Q: What does HSE give for Al2O3/GaN(0001) interface with a nearby oxygen vacancy (interface 1 between GaN (Ga face, (0001)) and amorphous Al2O3, 0.8 Å into the Al2O3) (remark: one site in one model; shallow levels aren't counted; a lower structure may be missing)?
A: The charge state with minimum formation energy at the GaN VBM is 2 e and the most stable defect charge when the Fermi energy is at the bottom of the GaN conduction band is 0.00 e.

Task: estimate the HSE result for a vacant N site close to the coherent, pseudomorphic Al0.25Ga0.75N/GaN(0001) interface (4.1 Å into the Al0.25Ga0.75N from interface 2, the N face, (000-1), of GaN against Al0.25Ga0.75N, at a site bonded to 1 Al + 3 Ga) (remark: one site in one model; shallow levels aren't counted).
Answer: charge state with minimum formation energy at the GaN VBM 3 e and most stable defect charge when the Fermi energy is at the bottom of the GaN conduction band 0.00 e

Task: estimate the r²SCAN result for V_N near the Si3N4/GaN interface on the polar faces of GaN (GaN side of interface 1, the Ga-face (0001) of GaN facing Si3N4, 1.4 Å in, 4 Ga neighbours) (remark: one site in one model; shallow levels aren't counted).
Answer: charge state with minimum formation energy at the GaN VBM 1 e and most stable defect charge when the Fermi energy is at the bottom of the GaN conduction band 0.00 e

Task: estimate the HSE result for an N dangling bond (backed by three Ga) near the interface of SiO2 on the polar faces of GaN (1.1 Å into the GaN from interface 2, the N face, (000-1), of GaN against SiO2) (remark: one site in one model; shallow levels aren't counted).
Answer: charge state with minimum formation energy at the GaN VBM 0.00 e and most stable defect charge when the Fermi energy is at the bottom of the GaN conduction band -1 e